Relaxed structures from a DFT study of Cl substituting for Si at the coincidence interface of C54 TiSi2(001) with N-terminated TiN(111)

They can include metastable forms and reference structures, such as a clean host or a free molecule. Learned potentials proposed many of the starting structures, and made any amorphous part.

A slab (ClN76Si79Ti97), relaxed in r2SCAN with the first 59 atoms held:
253
Lattice="11.873 4.1324 0 2.3153 12.3972 0 0 0 33.91" pbc="T T F"
Ti 6.746 12.921 12.448
Ti 1.578 0.713 12.522
Ti 6.043 2.951 12.542
Ti 7.681 5.336 12.515
Ti 4.798 5.538 12.549
Ti 12.162 7.48 12.549
Ti 9.275 7.725 12.517
Ti 6.421 7.929 12.505
Ti 3.5 8.15 12.505
Ti 7.993 10.312 12.549
Ti 5.175 10.5 12.481
Ti 3.167 3.127 12.57
Ti 10.599 5.1 12.567
Ti 1.856 5.755 12.616
Ti 10.864 10.109 12.579
Ti 2.295 10.737 12.608
Ti 12.488 12.507 12.615
Ti 9.603 12.75 12.583
Ti 11.27 15.127 12.567
N 4.554 2.164 13.589
N 1.678 2.338 13.645
N 10.671 6.753 13.614
N 7.794 7.007 13.595
N 2.052 7.411 13.627
N 6.182 4.607 13.705
N 6.521 9.55 13.667
N 10.901 11.841 13.749
N 5.36 12.186 13.702
N 9.073 4.479 13.825
N 9.327 9.389 13.814
N 3.772 9.729 13.78
N 8.017 12.063 13.768
N 2.46 12.357 13.805
N 9.78 14.42 13.758
N 12.162 9.112 13.855
N 12.675 14.261 13.866
N 3.288 4.793 14.218
N 4.884 7.175 14.187
Si 6.691 12.444 15.05
Si 4.202 8.616 15.145
Ti 4.228 11.303 15.128
Ti 9.151 11.1 15.164
Ti 4.386 2.995 15.349
Si 9.044 5.598 15.298
Si 4.327 5.831 15.348
Ti 6.818 7.095 15.321
Ti 11.35 15.359 15.311
Si 1.913 1.937 15.376
Si 6.701 4.378 15.406
Ti 11.506 7.205 15.37
Si 9.211 8.439 15.38
Si 6.61 9.917 15.395
Si 11.436 12.152 15.444
Si 13.279 13.705 15.445
Si 9.079 14.273 15.39
Si 11.72 4.642 15.452
Ti 1.909 7.104 15.523
Si 11.635 9.757 15.483
Si 2.072 4.324 15.581
N 0.057 0.026 6.519
N 4.558 2.206 6.512
N 1.672 2.425 6.52
N 9.057 4.37 6.523
N 6.173 4.59 6.523
N 3.288 4.813 6.53
N 10.67 6.77 6.522
N 7.788 6.981 6.512
N 4.9 7.196 6.518
N 2.019 7.417 6.542
N 12.283 9.168 6.538
N 9.408 9.379 6.518
N 6.522 9.592 6.503
N 3.632 9.807 6.517
N 11.026 11.769 6.539
N 8.145 11.99 6.509
N 5.254 12.208 6.5
N 12.634 14.158 6.536
N 9.763 14.379 6.526
Ti 3.053 1.476 7.331
Ti 12.047 5.822 7.349
Ti 9.166 6.039 7.343
Ti 6.284 6.261 7.342
Ti 7.902 8.651 7.332
Ti 5.017 8.867 7.332
Ti 9.516 11.044 7.348
Ti 6.636 11.263 7.317
Ti 3.754 11.476 7.332
Ti 8.251 13.658 7.337
Ti 7.55 3.651 7.351
Ti 4.666 3.869 7.351
Ti 1.787 4.086 7.361
Ti 3.4 6.478 7.363
Ti 10.783 8.431 7.354
Ti 2.137 9.083 7.37
Ti 12.395 10.826 7.383
Ti 11.133 13.433 7.368
Ti 12.748 15.825 7.355
N 1.559 0.751 8.874
N 6.064 2.924 8.876
N 3.172 3.152 8.881
N 10.56 5.099 8.886
N 7.687 5.311 8.879
N 4.786 5.532 8.894
N 1.904 5.752 8.906
N 12.167 7.501 8.886
N 9.288 7.712 8.881
N 6.401 7.917 8.867
N 3.519 8.138 8.885
N 10.9 10.106 8.91
N 8.028 10.32 8.867
N 5.136 10.54 8.858
N 2.256 10.748 8.89
N 12.513 12.495 8.912
N 9.646 12.714 8.892
N 6.759 12.938 8.865
N 11.266 15.103 8.9
Ti 4.561 2.233 10.019
Ti 1.671 2.424 10.043
Ti 9.066 4.371 10.035
Ti 10.676 6.762 10.037
Ti 7.778 6.968 10.024
Ti 4.897 7.191 10.023
Ti 9.405 9.376 10.03
Ti 6.518 9.589 10.017
Ti 3.638 9.8 10.036
Ti 8.146 11.988 10.008
Ti 5.249 12.2 9.985
Ti 9.764 14.391 10.037
Ti 6.174 4.596 10.07
Ti 3.294 4.816 10.069
Ti 2.022 7.401 10.095
Ti 12.289 9.165 10.065
Ti 11.026 11.773 10.091
Ti 2.378 12.409 10.06
Ti 12.651 14.152 10.068
N 6.644 11.252 11.228
N 3.059 1.485 11.259
N 7.57 3.651 11.299
N 4.665 3.881 11.309
N 1.793 4.09 11.321
N 12.067 5.813 11.29
N 9.186 6.041 11.294
N 6.272 6.252 11.291
N 3.397 6.466 11.327
N 10.784 8.451 11.298
N 7.893 8.651 11.267
N 5.026 8.847 11.256
N 2.135 9.081 11.327
N 9.499 11.059 11.322
N 3.772 11.46 11.295
N 11.129 13.45 11.332
N 8.259 13.67 11.264
N 12.772 15.82 11.328
N 12.388 10.828 11.353
Ti 3.099 9.147 17.378
Ti 7.901 9.152 17.428
Si 7.865 11.906 17.402
Ti 5.545 13.338 17.392
Ti 10.287 5.035 17.463
Ti 5.529 5.079 17.509
Si 3.238 6.418 17.535
Si 5.501 7.814 17.503
Si 10.285 10.535 17.508
Si 5.515 10.652 17.462
Si 3.058 11.852 17.455
Ti 10.244 13.3 17.457
Si 12.651 14.771 17.523
Si 0.864 2.34 17.594
Si 5.585 2.343 17.591
Si 7.855 3.644 17.564
Si 3.19 3.65 17.585
Si 7.988 6.448 17.559
Si 10.255 7.729 17.559
Ti 12.714 9.176 17.656
Si 12.588 11.857 17.695
Si 7.959 10.564 19.539
Ti 0.796 0.86 19.627
Si 3.183 7.772 19.624
Si 7.89 7.777 19.637
Ti 5.543 9.216 19.63
Ti 10.318 9.167 19.628
Si 3.204 10.55 19.595
Si 5.456 11.931 19.576
Si 10.26 11.899 19.635
Ti 7.845 13.286 19.645
Si 3.21 2.282 19.709
Si 0.818 3.577 19.719
Si 5.45 3.642 19.72
Si 10.186 3.673 19.661
Ti 3.176 5.051 19.662
Ti 7.886 5.054 19.72
Si 10.34 6.42 19.654
Si 5.543 6.513 19.684
Ti 12.623 13.354 19.678
Si 10.228 14.717 19.692
Si 12.758 10.598 19.773
Si 2.17 8.669 21.634
Si 11.412 5.514 21.741
Si 11.547 8.586 21.695
Si 9.116 9.825 21.732
Ti 6.793 11.208 21.66
Si 4.272 12.582 21.738
Ti 13.778 15.344 21.748
Si 4.381 4.604 21.849
Si 6.636 5.822 21.833
Ti 9.13 7.084 21.805
Si 6.818 8.555 21.78
Si 4.385 9.975 21.832
Si 9.084 12.598 21.758
Si 6.496 13.742 21.825
Si 11.393 14.002 21.849
Ti 1.954 2.893 21.948
Ti 6.654 3.007 21.92
Si 9.087 4.384 21.866
Si 1.998 5.441 21.851
Ti 11.483 11.251 21.864
Ti 4.335 7.221 21.981
Si 1.801 7.177 23.425
Si 4.224 2.944 23.524
Si 11.333 7.032 23.536
Si 9.182 13.732 23.847
Si 6.824 4.686 23.889
Si 9.221 8.563 23.873
Si 11.703 9.749 23.905
Si 1.9 9.805 23.851
Si 7.088 9.921 23.881
Ti 9.359 11.188 23.876
Ti 5.178 11.821 23.931
Si 11.545 4.017 24.011
Si 9.044 5.694 24.026
Ti 6.85 7.289 24.008
Si 4.872 9.04 24.03
Ti 11.326 15.379 24.029
Si 11.551 12.766 24.085
Ti 2.623 4.879 24.384
Si 5.051 5.608 25.367
Ti 3.196 7.643 25.403
Si 7.439 12.823 25.404
Ti 5.931 3.036 25.468
Si 3.573 10.102 25.676
Ti 11.222 8.193 25.822
Si 3.32 12.415 25.974
Ti 10.336 4.816 26.121
Ti 7.62 5.562 26.146
Si 8.335 8.248 26.061
Ti 10.072 13.065 26.126
Ti 12.885 14.388 26.146
Si 10.713 10.569 26.284
Si 8.365 10.78 26.346
Cl 1.694 3.891 26.444
Si 12.59 11.97 26.432
Si 8.344 3.164 26.63
Si 9.655 6.86 27.333
